{"formula": "K₂HfHF₅", "sg": "Amm2", "case": "at p = 16 GPa", "xc": "DFT-HSE06", "volume [Å³/atom]": 11.3}
{"formula": "RbLiCuAs", "sg": "P2₁/m", "xc": "SevenNet-l3i5 (machine-learned potential)", "volume [Å³/atom]": 26.2}
{"formula": "Sc₄As₃N", "sg": "Pm3̄m", "xc": "DFT-r2SCAN", "volume [Å³/atom]": 18.5}
{"formula": "Pt₄Cu₃AgBi₈", "sg": "P3̄m1", "xc": "DFT-r2SCAN", "volume [Å³/atom]": 22.9}